Simulation summary

A surface As atom (bonded to 3 Ga, and to Zr of the adsorbate; 0.2 Å below the adsorbate-free surface's top heavy atom; one of 2 alike) beside intact adsorbed ZrCl4 on bare GaAs(110) surface (adsorption density 0.74 nm⁻²) was studied in HSE06 ΔSCF on r2SCAN+rVV10 geometries (remark: its lab check passed, but had no case like this; its calibration, in a metal, may not carry over), where its core-level As 3d5/2 binding energy (from the vacuum level of the adsorbate-free surface, calibrated to one measured line) equals 45.64 eV.

Within r2SCAN+rVV10, O adsorbed on clean InP(110), coverage 8.2 nm⁻² (periodic surface cell, 1.47 nm² in area) (remark: a rebuilt layer, which a real surface needn't reach) is found to have a mean Bader charge before the modification (lifted surface In bonded to 1 O of the added atoms) of 0.87 e and a mean Bader charge after the modification (lifted surface In bonded to 1 O of the added atoms) of 0.84 e.

The band of the rock of NH2 bonded to Si (the lower in wavenumber of 2 such; one mode per cell) at the reacting site after the step N-H* + HfCl4 → N-HfCl3* + HCl on amorphous Si3N4 surface carrying 4.3 × 10¹⁴ NH2/cm² and 4.3 × 10¹⁴ NH/cm² (computational cell 1.2 nm² in area) was studied in r2SCAN+rVV10 (remark: one small patch, and a learned potential made the glass; the product may have lower forms), where its share of the named motion in the band equals 44 %.

Within DFT-HSE06, a substitutional Pb impurity at the Ga site in β-Ga2O3 (charge 0, spin 1/2, on the Ga site with 6 O at a mean 2.00 Å, about Cs symmetry, nucleus: Ga with 6 O at 1.92 to 2.08 Å, 6.13 Å from the atom with the most spin, mean of 2 alike) (remark: this charge is never the stable one; the isotropic part lacks core polarization) is found to have a principal ⁶⁹Ga hyperfine value (smallest in size) of 10.9 MHz, a principal ⁶⁹Ga hyperfine value (middle in size) of 11.0 MHz and a principal ⁶⁹Ga hyperfine value (largest in size) of 11.5 MHz.

Within PBEsol on HSE06 geometries, F on O's site next to Y on Hf's site in HfZrO4 (space group Pc) (polar orthorhombic phase, Hf and Zr in alternate (001) planes, charge -1, spin 1/2, on the O site with 1 Hf and 2 Zr at a mean 2.11 Å, about C1 symmetry, nucleus: Hf with 7 O at 2.06 to 2.23 Å, 3.39 Å from the atom with the most spin) (remark: hardly checked against measurements for such a metal; this charge is never the stable one; the isotropic part lacks core polarization) is found to have an isotropic ¹⁷⁷Hf hyperfine coupling a of 26.1 MHz and an axial ¹⁷⁷Hf hyperfine coupling b (A∥ = a + 2b) of -0.97 MHz.

The reaction Sn-O-H* + ZrCl4 → Sn-O-ZrCl3* + HCl (next cycle's ligand exchange; following O-H* + SnCl4 → O-SnCl3* + HCl and then O-SnCl3* + H2O → O-SnCl2(OH)* + HCl and then O-SnCl2(OH)* + H2O → O-SnCl(OH)2* + HCl and then O-SnCl(OH)2* + H2O → O-Sn(OH)3* + HCl; the grafted Sn is bonded to one O and one OH of the surface) on α-cristobalite SiO2(101) with 4.9 single silanols per nm² (1.63 nm² cell) was studied in transition-state theory on RPBE//r2SCAN+rVV10 (remark: r2SCAN+rVV10 missed its lab check on barriers; a lower path may exist; the starting surface has a lower form), where its log10 of the rate constant of crossing the barrier in s⁻¹ (from the adsorbed state, 100 °C) equals 1.0, its log10 of the rate constant of crossing the barrier in s⁻¹ (from the adsorbed state, 200 °C) equals 3.6, its log10 of the rate constant of crossing the barrier in s⁻¹ (from the adsorbed state, 300 °C) equals 5.3 and its log10 of the rate constant of crossing the barrier in s⁻¹ (from the adsorbed state, 400 °C) equals 6.6.

Within ωB97M-V//ωB97X-D3(BJ), the gas-phase dissociation MgCp(SiH3)⁻ → MgCp⁻ + SiH3 (remark: not checked against measurements) is found to have a dissociation energy at 0 K of 1.79 eV.

A surface N atom (bonded to H and 3 Ti, and to Ga of the adsorbate; 0.2 Å above the adsorbate-free surface's top heavy atom) beside the adsorbed product of the step N-H* + GaMe3 → N-GaMe2* + CH4 on (111)-oriented TiN with one NH on every N site of the next growth layer (adsorption density 1.08 nm⁻²) was studied in RPBE ΔSCF on r2SCAN+rVV10 geometries (remark: its lab check passed, but had no case like this; an idealized termination; the product may have lower forms), where its core-level N 1s binding energy (from the Fermi level, calibrated to one measured line) equals 397.05 eV and its core-level N 1s binding-energy shift (relative to the substrate's own line) equals -0.17 eV.

A Zn atom (bonded to 4 O; 3.38 Å from the defect) at an O vacancy (charge 0; the missing O was bonded to 1 In and 2 Ga; nearest metals In at 1.6 Å, Ga at 1.7 Å, Ga at 2.2 Å, Zn at 3.4 Å and Zn at 3.5 Å) in amorphous 2:1:1 indium-gallium-zinc oxide was studied in LAK on r2SCAN geometries (remark: such values missed their lab check; a learned potential made the glass), where its quadrupole coupling C_Q of ⁶⁷Zn equals 24.8 MHz.

A Sc–vacancy defect pair (Sc_Mg–V_O) in periclase (MgO) (charge 0, spin 1/2, about C2v symmetry, nucleus: O with 6 Mg at 2.09 to 2.13 Å, 3.61 Å from the atom with the most spin, mean of 4 alike) was studied in DFT-HSE06, where its isotropic ¹⁷O hyperfine coupling a equals -10.4 MHz, its axial ¹⁷O hyperfine coupling b (A∥ = a + 2b) equals -1.24 MHz, its quadrupole coupling eQVzz/h of ¹⁷O equals -0.09 MHz, its net spin on the atom (in its Voronoi cell) equals 0.009 electrons, its net s spin on the atom (in its PAW sphere) equals 0.001 electrons and its net p spin on the atom (in its PAW sphere) equals 0.005 electrons.

PH2(a) → PH(a) + H(a) on the Rh(100) facet was studied in r2SCAN+rVV10//rev-vdW-DF2 (remark: not checked against measurements), where its reaction energy (each species adsorbed separately) equals -1.65 eV.

Within PBEsol on HSE06 geometries, a substitutional W impurity at the Ga site in InGaZnO4 (space group P2/m) (Ga and Zn ordered in rows, charge +1, spin 1, about Cs symmetry, nucleus: In with 6 O at 2.14 to 2.23 Å, 3.69 Å from the atom with the most spin, mean of 2 alike) (remark: the isotropic part lacks core polarization) is found to have an isotropic ¹¹⁵In hyperfine coupling a of 139 MHz and an axial ¹¹⁵In hyperfine coupling b (A∥ = a + 2b) of 1.55 MHz.

Within PBEsol on HSE06 geometries, a substitutional Sr impurity at the Al site in w-AlN (charge +1, spin 1, about Cs symmetry, nucleus: Al with 4 N at 1.85 to 1.94 Å, 1.94 Å from the atom with the most spin, mean of 2 alike) (remark: the isotropic part lacks core polarization) is found to have an isotropic ²⁷Al hyperfine coupling a of -6.86 MHz and an axial ²⁷Al hyperfine coupling b (A∥ = a + 2b) of 0.28 MHz.

Cl on O's site in amorphous In-Zn oxide (In:Zn = 1:5) (at an O site originally bonded to Zn at 1.96 Å, Zn at 1.99 Å, Zn at 2.01 Å, Zn at 2.09 Å) was studied in HISS (remark: a learned potential made the glass; not checked against measurements; one site in one model), where its reaction energy of filling the O vacancy (negative if favourable) (from ½Cl2, charge 0 when empty and +1 when filled, Fermi level at the conduction band minimum) equals -2.48 eV and its reaction energy of filling the O vacancy (negative if favourable) (from ½Cl2, charge +2 when empty and +1 when filled, Fermi level at the conduction band minimum) equals -2.44 eV.

Within ωB97X-D3(BJ), the activated complex through which B(CH2CH3)(CH3)2 and Zn(C2H5)2 exchange ligands in the gas phase to form B(CH2CH3)2(CH3) and Zn(C2H5)(CH3) (elementary reaction 1 of 2 in the spin-singlet route) is found to have a Zn-C distance (bond that the reaction forms) of 2.55 Å and a Zn-C Mayer bond order (bond that the reaction forms) of 0.10.

Within DD-PBE0 on HSE06 geometries, a Ga–S defect pair (Ga_Si–S_Si) in Si-I (charge 0, spin 1/2, about C3v symmetry, nucleus: S with 3 Si at 2.39 to 2.40 Å and 1 Ga at 2.59 Å, part of the defect, 2.39 Å from the atom with the most spin) (remark: probably depends on the cell's size; the isotropic part lacks core polarization) is found to have an isotropic ³³S hyperfine coupling a of 219 MHz and an axial ³³S hyperfine coupling b (A∥ = a + 2b) of 2.12 MHz.

Within r2SCAN+rVV10, wurtzite GaN alloyed with Zn and Ge at 12.5% and 12.5% of the cation sites, respectively (zero pressure, single Ga36Zn6Ge6N48 SQS realization, lowest switching path found with all atoms free to move independently, 48 f.u.) is found to have a volume per cation site (at the transition state) of 23.26 Å³, a c/a ratio (at the transition state) of 1.646 and a calculated band gap (at the transition state) of 1.32 eV.

A vacancy–H defect pair (V_O–H_i) in zircon-type ZrSiO4 (charge 0, spin 1/2, about Cs symmetry, nucleus: O with 1 Si at 1.62 Å and 2 Zr at 2.12 to 2.25 Å, 4.42 Å from the atom with the most spin, mean of 2 alike) was studied in r2SCAN on HSE06 geometries (remark: this charge is never the stable one; in a test radical the isotropic part was over 25% off the all-electron value), where its isotropic ¹⁷O hyperfine coupling a equals -17.5 MHz and its axial ¹⁷O hyperfine coupling b (A∥ = a + 2b) equals -1.79 MHz.

Within r2SCAN on r2SCAN+rVV10 geometries, the reaction La-O + H2 → La-H + H-O of one molecule with one La-O bond in amorphous LaAlO3 (at one 2.68 Å bond picked as typical, with the attacked La bonded to 6 O, and the leaving O to 1 Al and 3 La at angles of 92°, 100° and 141° to the bond) (remark: the same calculation in r2SCAN+rVV10 missed its lab check on reaction energies; a learned potential made the glass; other bonds change too; the search is unsure in glasses with a metal; the attacked bond doesn't fully break) is found to have a reaction energy (from the free gas and the empty glass, negative if favourable) of 1.52 eV.

polar orthorhombic (Pca21) HfO2 with N on 3.12% of the anion sites and H on 3.12% of the anion sites (stress-free, Hf32O60N2H2 cell) was studied in DFT-PBEsol, where its mean static permittivity (at fixed strain) equals 22.0, its static permittivity along the long axis a (at fixed strain) equals 19.9, its static permittivity along b (at fixed strain) equals 23.4 and its static permittivity along the polar axis c (at fixed strain) equals 22.6.

thermal ALD of ZrSi2 on Si-terminated ZrSi2(021) (axes c < a < b) from Zr(N(CH3)2)3Cp, then SiHCl3, then H2 (doses: 10 Pa for 2 s then 100 Pa for 10 s then 100 Pa for 10 s, with 5 s purges) was studied in a mean-field microkinetic model on rev-vdW-DF2 (worse than guessing on published processes) (remark: this model missed its lab check; the model has no sink for the precursor's carbon, so any that stays limits growth; some by-products' volatility is assumed; saturation is unsure, as dense layers rebuild the surface; etching, with solid ZrN favoured; that may be false, as this functional puts deposition too far uphill), where its net Si growth per cycle (300 °C) equals -0.31 atoms/nm², its net Zr growth per cycle (300 °C) equals -0.15 atoms/nm², its net Si growth per cycle (400 °C) equals -2.3 atoms/nm² and its net Zr growth per cycle (400 °C) equals -1.2 atoms/nm².

Within LAK on r2SCAN geometries, a Zn atom (with a share of the trapped electrons; neighbours O at 1.98, 2.02 and 2.11 Å; nearest metal In at 2.62 Å; 1.27 Å from the defect) at an O vacancy (charge 0; the missing O was bonded to 2 In and 1 Zn; nearest metals Zn at 1.3 Å, In at 2.1 Å, In at 2.2 Å, Ga at 2.9 Å and Ga at 3.0 Å) in amorphous In-Ga-Zn oxide (In:Ga:Zn = 2:1:3) (remark: such values missed their lab check; a learned potential made the glass) is found to have a quadrupole coupling C_Q of ⁶⁷Zn of 20.3 MHz and a field-gradient asymmetry η of 0.73.

An ordered monolayer of the carboxylic acid C9H18O2 (R-COOH → RCOO* + ½ H2, R = octyl) on Ta-terminated (0001) face of θ-TaN was studied in BEEF-vdW on rev-vdW-DF2 geometries (remark: not checked against measurements; the uncoated surface has a lower, rebuilt form; a small difference, which magnifies errors; at one density or more, a carboxylate has bent over, and binds through its carbon too), where its reaction energy per added molecule (on going from 3.84 to 4.48 per nm², negative if favourable) equals -1.9 eV and its reaction energy per added molecule (on going from 4.48 to 5.38 per nm², negative if favourable) equals -1.0 eV.

Within r2SCAN with semicore states, a Ga atom (bonded to 5 O at 1.87 to 2.00 Å) in amorphous Ga-Zn oxide (Ga:Zn = 5:1) (defect-free, quenched sample 4) (remark: such values missed their lab check; a learned potential made the glass; the sign means little, as η is near 1) is found to have a quadrupole coupling C_Q of ⁷¹Ga of 7.8 MHz.

Within r2SCAN+rVV10, a metal–ferroelectric–metal stack (P4mm PbZr0.5Ti0.5O3 (001) film, IrAl (001) electrodes with Ir termination, short-circuited) (16 cation planes thick, ending in (Zr,Ti)O2 below and PbO above, ordered alloy, CsCl-type IrAl strained to fit the film, abrupt single-domain model, polarized toward the top interface) (remark: not checked against measurements; the electrode is strained by up to 5.7%; sensitive to the k-mesh) is found to have an out-of-plane electric field in the film (negative if it opposes the polarization) of -0.3 MV/cm.

Within binary-encounter-Bethe (BEB) theory on Hartree-Fock orbitals with an ωB97M-V threshold, gaseous AsH2(OtBu) (name: (tert-butoxy)arsine) (remark: this method missed its lab check) is found to have a peak total electron-impact ionization cross section of 16.1 Å².

Within DFT-HSE06, V_Si near the polar-face nitrided SiO2–4H-SiC interface (6.4 Å into the 4H-SiC from interface 2, the C face, (000-1), of 4H-SiC against nitrided SiO2, at a site bonded to 4 C) (remark: one site in one model; the defect moves or rebonds away from this site) is found to have a net spin moment (charge state 0) of 2 μB, a shortest distance across the vacancy, C-C (charge state 0) of 1.56 Å and a largest Hirshfeld spin of one atom, on C (charge state 0) of 0.48 μB.

Within DFT-r2SCAN, interstitial Cl in Nb4N3 (space group I4/mmm) (under 1 bar each of HCl and H2, if no compound forms) (remark: not checked against measurements) is found to have a log10 of the solubility in Cl atoms per host atom (100 °C) of -53.1, a log10 of the solubility in Cl atoms per host atom (400 °C) of -32.1 and a log10 of the solubility in Cl atoms per host atom (800 °C) of -22.3.

Within HSE06 + one-dimensional multiphonon theory, a substitutional Ir impurity at the Ti site in rutile (TiO2) (spin magnetic moments of 1 and 0 μB in charge states 0 and -1, respectively) (remark: depends on the cell's size; the host also self-traps holes; other routes probably dominate; such values missed their lab check badly, and real capture can be far faster) is found to have a direct multiphonon capture cross-section at 300 K (hole capture at charge -1) of 5.8e-20 cm², a direct multiphonon capture cross-section at 150 K (hole capture at charge -1) of 2.3e-20 cm², a direct multiphonon capture cross-section at 450 K (hole capture at charge -1) of 1.9e-19 cm², a direct multiphonon capture coefficient at 300 K (hole capture at charge -1) of 4.2e-13 cm³/s and an activation energy of the capture cross-section near 300 K (hole capture at charge -1) of 0.06 eV.

Within r2SCAN+rVV10, a free-standing (100) slab of polar orthorhombic (Pca21) HfO2 with 6 cation layers (polar axis [001], bare (1×2) slab, 2 Lu on Hf sites and 1 oxygen vacancy per 51 Å², dopants in the topmost cation layer) (remark: not checked against measurements; the doped film is only metastable) is found to have a mean effective coordination number of Lu of 4.15, a mean bond length of Lu of 2.079 Å, a mean Bader charge of Lu of 2.06 e, a shortest distance from Lu to Lu of 3.74 Å, a shortest distance from Lu to O vacancy of 2.30 Å and a mean change in the bond vectors far from the dopants of 0.01 Å.

Within rev-vdW-DF2, an ordered monolayer of the phosphonic acid C12H27O3P (R-PO(OH)2 → RPO3H* + ½ H2, R = dodecyl) on bare RuAl(110) surface (3.19 molecules/nm², 2 per cell) (remark: not checked against measurements; r2SCAN+rVV10's magnetism here may be an artefact) is found to have a reaction energy per molecule (from the uncoated surface and the gas, negative if favourable) of -2.91 eV, a reaction energy per area (from the uncoated surface and the gas, negative if favourable) of -9.3 eV/nm² and a work function of the uncoated surface of 4.97 eV.

Within HSE06 on r2SCAN+rVV10 geometries, polar orthorhombic HfO2 (space group 29) with cation-site Ca at 6.25% and compensating O vacancies on 3.12% of the O sublattice ((001) thin film, in-plane biaxial strain +2%, one Hf30Ca2O62 quasirandom supercell, homogeneous ferroelectric switching along the Pbcm path in which O²⁻ penetrates the cation planes) is found to have a calculated band gap (at the transition state) of 4.89 eV.